Calculated properties

| Crystal | System | Theory | Remark | Result |
|---|---|---|---|---|
| amorphous Si₃N₄ with surface concentrations [F] = 4.3 nm⁻² and [NH] = 4.3 nm⁻² | etch step (*N)3SiF + HF(g) + NH3(g) → (*N)2SiF2 + *NH + NH3(g) (HF breaking the Si-N back bond, with NH3 as the proton's relay), Si center, neighbors before reaction F (1.58 Å), N (1.73 Å), N (1.77 Å) and N (1.80 Å), scission of the 1.80 Å bond, 1.16 nm² cell | r2SCAN+rVV10 | one patch of a glass that a learned potential made; one site of one small amorphous model; the surface is metastable, as it has a lower form | zero-point correction ΔE_ZPE to the adsorption energy of the co-adsorbed reactant pair 0.15 eV |
| hydroxylated ZrO₂(-111) (monoclinic) bearing 2.3 terminal OH/nm², 2.3 bridging OH/nm² and 2.3 H₂O/nm² | etch step *Zr + *OH + HF(g) + HF(g) → *Zr-F + HF(g) + H2O(g) (HF turning OH into H2O, with a second HF as the proton's relay), supercell cross-section 1.33 nm² | r2SCAN+rVV10 | - | zero-point correction ΔE_ZPE to the adsorption energy of the co-adsorbed reactant pair 0.12 eV; ZPE correction to the reaction energy (separated reactants → separated products) 0.01 eV |